AlCl3 adsorbed on α-quartz SiO2(10-10) with 7.6 vicinal silanols per nm², 0.76 intact molecules per nm² by CCSD(T)-corrected RPA+rSE//r2SCAN+rVV10 (remark: not checked against measurements; counts from the monomer, though the vapour can be largely dimers) => adsorbate binding energy E_b (more negative = stronger binding) -1.68 eV
gas-phase reaction AlMe2(NH2) → AlMe(NH2) + Me by ωB97M(2)//PBE0-D3(BJ) (remark: not checked against measurements) => BDE_298 355.4 kJ/mol
amorphous InGaZnO₄ quenched at 3 K/ps, O atom (bonded to 3 In and 1 Ga; to 3 In without the defect; 2.74 Å from the defect) at interstitial H (charge -1; as H on metal; nearest metals Zn at 1.6 Å, In at 1.8 Å, In at 3.4 Å, In at 3.4 Å and Zn at 3.4 Å) by r2SCAN (remark: not checked against measurements; a learned potential made the glass; usually not the lowest form at this charge; includes a lasting rearrangement of the glass; without the cell's charged background, about 0.2 eV higher per unit of positive charge; with the core hole its sign may differ) => initial-state O 1s core-level shift (CLS) from the mean O binding energy in the defect-free film -0.24 eV, initial-state O 1s core-level shift (CLS) from the same atom's binding energy in the pristine structure 0.31 eV
the gas-phase abstraction IrCl3 + H → IrCl2 + HCl by PW6B95-D3(BJ)//ωB97X-D3(BJ) (remark: the same calculation in ωB97M-V missed its lab check on activation energies; strong spin-orbit coupling is left out) => enthalpy of activation at 298 K relative to the separated reactants on the quartet path -157.6 kJ/mol
clean Ag(111), ordered monolayer of the carboxylic acid C13H26O2 (R-COOH → RCOO* + ½ H2, R = dodecyl), molecular coverage 3.97 nm⁻², 2 per periodic cell by rev-vdW-DF2 => total number of gauche linkages in the tails 0 per cell, ⟨N_bonds⟩ (molecule–surface) 3 per molecule, average O(molecule)–Ag(surface) bond distance 2.37 Å
amorphous mixed oxide of indium, gallium and zinc in the atomic proportions 1:3:6, O atom (bonded to 1 Ga and 2 Zn; to 1 Ga and 3 Zn without the defect; 3.01 Å from the defect) at interstitial H (charge -1; as a hydroxyl; nearest metals Zn at 2.5 Å, Zn at 2.6 Å, In at 2.7 Å, Ga at 3.0 Å and Zn at 3.0 Å) by LAK on r2SCAN geometries (remark: such values missed their lab check; a learned potential made the glass; it may ionize in a larger cell; metals trap two of the electrons, and in HSE06 such forms are almost never as stable as charge +1; includes a lasting rearrangement of the glass) => ¹⁷O QCC (C_Q) 3.78 MHz
In segregated at the Σ9 (114)[11̄0] symmetric tilt grain boundary in bcc Mo, Γ = 1/0.84 atoms/nm² by PBEsol (remark: the same calculation in r2SCAN missed its lab check) => ΔE_seg for the most stable segregation site, bulk Mo substitutional reference (negative = attractive) -1.41 eV
the aqueous cleavage of the Sn-O bond of Sn(OH)3-OIn(OH)2(H2O) (a cluster model of an oxide of In, Ga, Zn or Sn, such as IGZO or ITO) by H2O2 (keeping its O-O bond), 3 further explicit waters, etchant at 1 mol/L, a path on which the metal first binds the new group by LC-ωPBE-D3(BJ)/SMD//B3LYP-D4 (remark: this method missed its lab check; the metal has fewer neighbors than in many solids, so may react far more easily than its film; the metal may hold too few waters; ωB97M-V's barriers on metals are below measured ones; forms with a further bridge, which can be much lower, were left out) => overall free-energy barrier ΔG‡ (25 °C, largest climb from the reactants or any earlier minimum) 45.7 kJ/mol, decadic logarithm of the Eyring–Polanyi rate per bond in s⁻¹ at 25 °C with etchant at 1 mol dm⁻³ 4.8